{"compound": "W5Mo4", "space_group": "I4/mmm", "system": "uniaxial strain ε = +1.5% along [110]", "method": "PET-OMAD-S (machine-learned potential)", "volume [Å^3/atom]": 15.6}
{"compound": "Np2Pd2In", "space_group": "P4/mbm", "method": "GGA-PBEsol", "remark": "not the ground state", "volume [Å^3/atom]": 21.2}
{"compound": "Ag7Pb3", "space_group": "C2/m", "system": "under 5 GPa pressure", "method": "SevenNet-l3i5 (machine-learned potential)", "volume [Å^3/atom]": 20.1}
{"compound": "Ta6FeC3S6", "space_group": "C2/m", "method": "GGA-PBEsol", "volume [Å^3/atom]": 14.1}
{"compound": "SbAlP2", "space_group": "P-4m2", "system": "under 2 GPa pressure", "method": "r²SCAN", "volume [Å^3/atom]": 24.0}
{"compound": "Sn3HgS4", "space_group": "P-43m", "method": "r²SCAN-L", "volume [Å^3/atom]": 32.1}
{"compound": "Sc2SbTe", "space_group": "R-3m", "method": "GGA-PBEsol", "volume [Å^3/atom]": 24.6}
{"compound": "Sr2Pt4Si3", "space_group": "I-4m2", "method": "r²SCAN", "volume [Å^3/atom]": 19.5}